Measurements on undoped CuInS2 (tetragonal, I-42d) find a band gap of 1.5 eV (direct). We ran HSE06 on a Tl atom occupying an In lattice site in chalcopyrite copper indium sulfide (with 25% thallium) and found that its calculated maximum bandgap in the neighbourhood of the Fermi energy is 0.918 eV and its calculated gap between the highest occupied and lowest unoccupied levels is 0.918 eV.
When a neutral In-on-Sb antisite (site 3 of 5) in InSb5Te9 in P3m1 (45-atom cell) is calculated with HSE06, the calculated maximum bandgap in the neighbourhood of the Fermi energy is 0.406 eV and the calculated gap between the highest occupied and lowest unoccupied levels is 0.406 eV.
In experiments on undoped As2Se3 (P21/c), the band gap is 1.8 eV. We ran HSE06+D3(BJ) on a Cl atom occupying a Se lattice site (site 1 of 3) in monoclinic arsenic triselenide (1 out of 24) and found that its calculated maximum bandgap in the neighbourhood of the Fermi energy is 0.952 eV and its calculated gap between the highest occupied and lowest unoccupied levels is 0.000 eV.
We ran PBEsol on monoclinic ordered Ba₂AsCl₀.₅I₀.₅ in P2/m, No. 10 and found that its calculated maximum bandgap in the neighbourhood of the Fermi energy is 0.950 eV and its calculated gap between the highest occupied and lowest unoccupied levels is 0.950 eV.